HSE06 on r2SCAN geometries run on GaAs (F-43m), S on As's site at the As core of the perfect 60° dislocation, Burgers vector 1/2⟨110⟩, line along ⟨110⟩, glide plane (111), core structure: glide set, with a 5/7 ring and a single period, one defect per 16.0 Å of line (remark: the same calculation in r2SCAN missed its lab check in Si; includes the potential of a charged line, which depends on the cell) finished: binding energy to the dislocation in charge state +1 (positive = attractive) = 0.61 eV
r2SCAN+rVV10 run on amorphous SiO2 with a surface OH density of 4.1 nm⁻², band of the bend of OH bonded to Si (the highest in wavenumber of 3 such; one mode per cell) at the reacting site before the step O-H* + SiH3(NiPr2) → O-SiH3* + HNiPr2, simulation cell of 1.5 nm² (remark: not checked against measurements; one small patch, and a learned potential made the glass) finished: infrared intensity I_⊥ (per cell, field perpendicular to the surface plane) = 27 km/mol
harmonic transition-state theory on rev-vdW-DF2 run on CH2NH2(ads) → CH2(ads) + NH2(ads) on mixed-terminated (Al/Ir) IrAl(110) (remark: this method missed its lab check on barriers) finished: log₁₀ of the forward rate constant k_f (s⁻¹) at 200 °C = 2.0, log₁₀ of the forward rate constant k_f (s⁻¹) at 300 °C = 4.0, log₁₀ of the forward rate constant k_f (s⁻¹) at 400 °C = 5.4, base-10 logarithm of the per-site reverse rate constant in s⁻¹ at 300 °C and unit coverages = 4.4
DFT-r2SCAN run on α-gallium sesquioxide, Ni_Ga finished: QTAIM charge of the Ni atom with the defect in the +1 charge state = 1.57 e, QTAIM charge of the Ni atom with the defect in the 0 charge state = 1.46 e, QTAIM charge of the Ni atom with the defect in the -1 charge state = 1.30 e
ωB97M(2)//PBE0-D3(BJ) run on gas-phase reaction ZnEt2 → ZnEt + Et (remark: the same calculation in ωB97M-V missed its lab check) finished: bond dissociation energy at 298 K (as an enthalpy) = 283.2 kJ/mol
RPBE//r2SCAN+rVV10 run on W(110) with 8.0×10¹⁴ F/cm² on its terrace, etch step *WOF2 + *F → WOF3(g) (the W is an adatom, and takes F from the terrace), cell area 1.13 nm² (remark: not checked against measurements; the open-shell product is less sure) finished: ΔE_r for forming the separated products = 2.10 eV, E_des of the gaseous product = 2.29 eV
DFT-r2SCAN run on amorphous multicomponent oxide with In, Ga and Zn cations in a mole ratio of 2:3:1, In atom (bonded to 5 O; 3.85 Å from the defect) at interstitial H (charge -1; as a hydroxyl; nearest metals Ga at 2.3 Å, Ga at 2.4 Å, Ga at 2.5 Å, In at 2.5 Å and In at 2.8 Å) (remark: such values missed their lab check, which had only other elements; a learned potential made the glass; it may ionize in a larger cell; metals trap two of the electrons, and in HSE06 such forms are almost never as stable as charge +1) finished: ¹¹⁵In C_Q = -180 MHz, electric-field-gradient (EFG) asymmetry η = 0.14
ωB97X-D3(BJ) run on gaseous Ga(CF3)2⁺, singlet, cation of: bis(trifluoromethyl)gallium finished: Hirshfeld charge of the gallium atom = 0.87 e, Hirshfeld charge on each trifluoromethyl ligand = 0.07 e
PBEsol ΔSCF on HSE06 geometries run on SiO2/Si(001) (model 3), Si atom (bonded to 1 P at 2.30 Å and 3 Si at 2.36 to 2.41 Å; bonded to the added P; 2.1 Å into the Si from the interface) at a Si dangling bond (backed by three Si, a centre of the Pb family) with P in place of the Si (charge 0; 0.8 Å into the Si from the interface) in a stack (remark: atoms' shifts narrowly missed their lab check; one small model of the interface; the frozen core made Si's shifts 12% too large in test molecules) finished: Si 2p XPS chemical shift from the mean binding energy inside the defect-free silicon = 0.28 eV, initial-state component of the Si 2p binding-energy shift, referenced to the average peak position inside the pristine silicon = 0.21 eV, screening contribution to the Si 2p binding-energy shift with respect to the average inside the silicon without the defect = 0.07 eV
ωB97M-V//ωB97X-D3(BJ) run on bimolecular gas-phase exchange HfF4 + SiH2Cl2 → HfHF3 + SiHCl2F (remark: not checked against measurements) finished: singlet TS enthalpy at 298 K with respect to the isolated reactants (step 2 of 2) = 55.9 kJ/mol
DFT-r2SCAN run on Cl at the asymmetric grain boundary (Σ75, 52.2°, (3 -4 0)/(2 -11 10)) in face-centered cubic Rh, lowest configuration found in the search, areal density 3.69 solute atoms/nm² (remark: not checked against measurements; the solute changed the boundary's structure) finished: E_seg relative to the most stable site in bulk Rh, averaged per solute atom (negative if bound) = -2.60 eV
ωB97M-V/SMD//B3LYP-D4 with 12 explicit outer waters run on aqueous [Si(C3H2O4)(C3H3O4)(OH)(H2O)2], octahedral, singlet, ligand bound by 3 carboxyl O, protonated at carboxyl O; ligand, in any protonation state: malonate finished: total IAO charge on the outer water molecules = 0.22 e